Computed values

Task: estimate the MVS result for the (010) surface of TaMoN (space group Cm) (7.3 Å film).
Answer: calculated energy band gap 0.0 eV

Task: estimate the HISS+SOC result for Ga1 Mg3 Pd1 (space group Pmmn, no. 59).
Answer: calculated energy band gap 0.0 eV

Task: estimate the HISS result for the Co1 Rh4 V4(001) surface (space group I4/mmm, no. 139) (film 7.3 angstroms in thickness).
Answer: calculated energy band gap 0.0 eV

Task: estimate the HSE03 result for a slab model of the (10-10) surface of In1 Ru1 Sc1 (about 11 Å thick, orientation given in the ordered crystal's axes, with cadmium in place of the outermost indium).
Answer: calculated energy band gap 0.0 eV